Calculated properties

Nb5GeSb2 in I4/mcm, (100) surface by r²SCAN+rVV10 -> surface energy 1.97 J/m2
Cr3SiB4 in Pmmm, (013) surface by DFT-r2SCAN -> surface energy 1.91 J/m2
Ba3Al7Si16 in P-43n, (100) surface by DFT-r2SCAN -> surface energy 0.96 J/m2
hexagonal Pd₂Be₁₇(112̄3) surface in P6̄m2 by DFT-r2SCAN -> surface energy 1.89 J/m2
tetragonal Zr₂Si₃(1 1 4) surface in I4̄m2 by DFT-r2SCAN -> surface energy 1.69 J/m2
trigonal Hg₃CrO₆(0001) surface in P3₁21, NSP calculation by DFT-r2SCAN -> surface energy 0.19 J/m2
rock-salt MgS in Fm-3m, (100) surface by DFT-r2SCAN -> surface energy 0.49 J/m2
Cu2SCl in P-4m2, (001) surface by DFT-r2SCAN -> surface energy 0.32 J/m2
orthorhombic RbGeF₃(1 1 0) surface in Pna2₁ by DFT-r2SCAN -> surface energy 0.22 J/m2
monoclinic Ca₃Ni₈ScO₁₆(2 0 1) surface in Pm by DFT-r2SCAN -> surface energy 1.65 J/m2
orthorhombic ZnS(0 0 1) surface in Pnma by r²SCAN+D4 -> surface energy 0.37 J/m2
CdZnSb4 in F222, (010) surface by r²SCAN+rVV10 (remark: may be polar) -> surface energy 0.60 J/m2
tetragonal Bi₈SiF₆(1 1 0) surface in P422 by DFT-r2SCAN -> surface energy 0.14 J/m2
trigonal Cu₂ZnGaSi₂P₃S₃(101̄0) surface in P3₁ by r²SCAN+rVV10 -> surface energy 0.90 J/m2
rhombohedral Ti₆Ge₂N₉(0001) surface in R3̄m by DFT-r2SCAN -> surface energy 0.06 J/m2
Zn2SiSe4 in I-4, (100) surface by r²SCAN+rVV10 -> surface energy 0.59 J/m2
tetragonal LaCu₄P₃(1 0 2) surface in P4/nmm by DFT-r2SCAN -> surface energy 0.84 J/m2
Sr2Bi2ZnTi3O12 in C2, (20-1) surface by DFT-r2SCAN -> surface energy 1.09 J/m2
tetragonal KTlRe₂O₈(1 0 1) surface in I4̄ by DFT-r2SCAN -> surface energy 0.19 J/m2
orthorhombic perovskite SrHfO₃(1 0 1) surface in Pnma by DFT-r2SCAN -> surface energy 1.33 J/m2
triclinic K₂GeH₂(1 0 2) surface in P1̄ by DFT-r2SCAN (remark: perhaps lowered by a distortion) -> surface energy 0.15 J/m2
SrFe4O7 in P-31c, (10-12) surface by DFT-r2SCAN -> surface energy 1.12 J/m2
MgSc2S4 in Fd-3m, (210) surface by DFT-r2SCAN -> surface energy 0.82 J/m2
LiLa3Y3Al3Se14 in P1, (011) surface by r²SCAN+rVV10 -> surface energy 0.70 J/m2